Computed values

| crystal | symmetry | method | result |
|---|---|---|---|
| intermetallic Ca2ZrPt4Ga3 | No. 115 | DFT (r2SCAN) | imaginary dielectric function ε2 (interband only) at 0.5 eV 72; imaginary dielectric function ε2 (interband only) at 0.75 eV 61; imaginary dielectric function ε2 (interband only) at 1 eV 32; imaginary dielectric function ε2 (interband only) at 1.25 eV 26; imaginary dielectric function ε2 (interband only) at 1.5 eV 29; imaginary dielectric function ε2 (interband only) at 2 eV 16 |
| rubidium mercury neptunium oxide (Rb3HgNp2O9) | No. 164 | DFT (r2SCAN) | density of states effective mass for electrons 26 m0; 300 K effective density of conduction-band states NC 3.3e+21 per cm³; energy offset of the next same-spin conduction band 0.73 eV; energy of the opposite-spin conduction band minimum above the CBM 0.05 eV; m*_DOS,h 24 m0; NV (300 K) 3e+21 per cm³ |
| Cs4BrCl3 | No. 221 | r2SCAN+rVV10 | C11 38.5 GPa; C12 3.9 GPa; C44 2.5 GPa |
| Li2AgZnF8 | Cmmm | DFT (r2SCAN) | visible transmittance T_vis at a film thickness of 10 nm 77 %; hyperbolic bandwidth 0.96 eV; average interband dielectric loss factor ε″ over the 800–2500 nm band 1.2 |
| sodium lithium plutonium chloride (Na2LiPuCl6) | No. 146 | r2SCAN+rVV10 | shortest Li–Cl bond length 2.55 angstrom; shortest Pu–Cl bond length 2.70 angstrom; shortest Na–Cl bond length 2.71 angstrom |
| Na3Gd(CO3)3 | No. 40 | DFT (r2SCAN) | dE_g/dP 72.0 meV/GPa; theoretical dE_g/d ln V -4.79 eV; normalized volume derivative of the magnetic moment, (V/M)(dM/dV) 0.01; bulk modulus of elasticity 66.6 GPa |
| C32H32CuN2O10 | No. 2 | r2SCAN+rVV10 | electric field gradient Vzz at N -5.68 ×10²¹ V/m²; (Vxx − Vyy)/Vzz at the N site 0.13; magnitude of the N quadrupole coupling constant 2.81 MHz; highest NQR transition frequency for N 2.20 MHz; electric field gradient Vzz at Cu -5.50 ×10²¹ V/m²; (Vxx − Vyy)/Vzz at the Cu site 0.37 |
| scandium titanium aluminum carbide (Sc2Ti4Al3C3) | No. 15 | DFT (r2SCAN) | resistivity × MFP, worst axis 66.2 ×10⁻¹⁶ Ω m² |
| intermetallic Zr2Zn3 | No. 127 | DFT (r2SCAN) | C11 138 GPa; C12 113 GPa; C13 87.6 GPa; C33 169 GPa; C44 93.7 GPa; C66 57.8 GPa |
| Na3ThPu2Se6 | C2/m | r2SCAN+rVV10 | average Bader volume of Na 9.7 Å³; average Bader volume of Th 22.1 Å³; average Bader volume of Pu 22.4 Å³; average Bader volume of Se 37.6 Å³ |
| intermetallic Mn3Ir4Al | No. 47 | DFT (r2SCAN) | shortest Ir–Al bond length 2.57 angstrom; shortest Mn–Ir bond length 2.61 angstrom |
| Ca2RhB10 | Pbam | DFT (r2SCAN) | g(EF) 0.18 per eV per atom |
| lanthanum indium carbide (La9In4C) | No. 87 | DFT (r2SCAN) | average volume per atom 32.5 Å³/atom |
| RbCu(SO4)2 | No. 2 | DFT (r2SCAN) | theoretical lowest direct bandgap 1.14 eV |
| intermetallic Mg4ZrPt5 | No. 123 | DFT (r2SCAN) | magnitude of the Zr spin magnetic moment with spin-orbit coupling 0.23 μB |
| intermetallic HfTaCu | No. 129 | DFT (r2SCAN) | colour parameter L* 77; colour parameter a* -1; b* coordinate in CIELAB colour space -2; C* 2 |